Simulation summary

Q: What does PBEsol ΔSCF on r2SCAN+rVV10 geometries give for a Si atom (in Cl2Si; bonded to 2 Cl, and to O and Ru of the surface) of reacted SiCl4 (split into Cl2Si (on O and Ru) and 2 × Cl (on Ru)) on Ru(0001)-p(2×2)-O (θ = 1/4, hcp sites) (surface coverage 0.99 nm⁻²) (remark: not checked against measurements; other products may be lower)?
A: The Si 2p3/2 binding energy shift relative to Si bonded to 4 Cl in gas-phase SiCl₄, with the work function of the adsorbate-free surface added is -3.87 eV.

Task: estimate the PBEsol ΔSCF on r2SCAN+rVV10 geometries result for a Si atom (in H4NSi3; bonded to H and N, and to O and Ir of the surface) of reacted trisilylamine (split into H4NSi3 (on Ir and O) and 5 × H (on Ir)) on Ir(111) with one fcc-bound O atom per four top-layer Ir atoms (2×2 periodicity) (surface coverage 0.98 nm⁻²) (remark: not checked against measurements; other products may be lower).
Answer: Si 2p3/2 core-level shift with respect to gaseous SiH₃(NSi₂H₆) (its Si bound to 3 H and N) after addition of the adsorbate-free surface work function -0.98 eV

Q: What does PBEsol ΔSCF on r2SCAN+rVV10 geometries give for a Si atom (bonded to 2 H and I, and to Si of the surface) of intact adsorbed SiH2I2 on clean (010)-oriented NiSi surface (Pnma convention, b shorter than a and c) (surface coverage 0.89 nm⁻²) (remark: not checked against measurements; the thin slab distorts; the surface is metastable, as it has a lower form; partly dissociated, with a bond stretched by over 18%; at best metastable, as a reacted form is lower)?
A: The vacuum-referenced Si 2p3/2 binding-energy shift (work function of the adsorbate-free surface added) vs. gas-phase SiH₂I₂ (Si bonded to 2 H and 2 I) is -2.81 eV.

Q: What does PBEsol ΔSCF on r2SCAN+rVV10 geometries give for a Si atom (in C4H10O2Si; bonded to 2 O, and to 2 O of the surface) of the adsorbed product of the step O-H* + O-Si(OEt)3* → (O)2Si(OEt)2* + EtOH (earlier: Si(OEt)4 binds at O-H and loses OEt as EtOH) on non-crystalline SiO₂ carrying 4.1 OH per nm² of surface (surface coverage 0.69 nm⁻²) (remark: not checked against measurements; one small patch, and a learned potential made the glass; the surface is metastable, as it has a lower form; the product may have lower forms)?
A: The core-level Si 2p3/2 binding-energy shift (relative to Si bonded to 4 O in gaseous Si(OEt)4) is 1.02 eV.

Q: What does r2SCAN ΔSCF on r2SCAN+rVV10 geometries give for a Si atom (in C3H9Si; bonded to 3 C, and to O of the surface) of the adsorbed product of the step O-H* + SiMe3(NMe2) → O-SiMe3* + HNMe2 on hydroxylated β-Ga2O3(010), with 5.8 terminal OH and 5.8 bridging OH per nm² (coverage 0.73 per nm²) (remark: not checked against measurements; the product may have lower forms)?
A: The Si 2p3/2 XPS chemical shift vs. Si bonded to N and 3 C in gas-phase DMATMS is -0.42 eV, the initial-state part of the Si 2p3/2 shift (relative to Si bonded to N and 3 C in gaseous SiMe3(NMe2)) is 0.38 eV and the final-state (screening) part of the Si 2p3/2 shift (relative to Si bonded to N and 3 C in gaseous SiMe3(NMe2)) is -0.80 eV.

Q: What does PBEsol ΔSCF on r2SCAN+rVV10 geometries give for a Si atom (in Cl2HSi; bonded to H and 2 Cl, and to O of the surface) of reacted SiHCl3 (split into Cl2HSi (on O) and Cl (on Mo)) on Mo(110)-(2×1) with 0.5 ML of O in threefold hollow sites (surface coverage 0.89 nm⁻²) (remark: not checked against measurements; other products may be lower)?
A: The EB(Si 2p3/2) + φ(adsorbate-free surface) − EB(Si 2p3/2 of gaseous SiHCl₃, site bonded to H and 3 Cl) is -1.59 eV.

Q: What does PBEsol ΔSCF on r2SCAN+rVV10 geometries give for a Si atom (in Cl4Si2; bonded to 2 Cl and Si, and to O of the surface; one of 2 alike) of reacted Si2Cl6 (split into Cl4Si2 (on O and Zr) and 2 × Cl (on Zr)) on pristine (1̄11) facet of m-ZrO₂ (surface coverage 0.75 nm⁻²) (remark: not checked against measurements; other products may be lower)?
A: The ΔBE(Si 2p3/2) vs. Si bonded to 3 Cl and Si in Si₂Cl₆(g) is -1.39 eV.

Task: estimate the PBEsol ΔSCF on r2SCAN+rVV10 geometries result for a Si atom (bonded to 4 O) of intact adsorbed Si(OEt)4 on adsorbate-free Rh (111) facet (surface coverage 1.01 nm⁻²) (remark: not checked against measurements; the hole is probably overscreened in this small cell).
Answer: core-level Si 2p3/2 binding-energy shift (relative to Si bonded to 4 O in gaseous Si(OEt)4, after adding the adsorbate-free surface's work function) 0.84 eV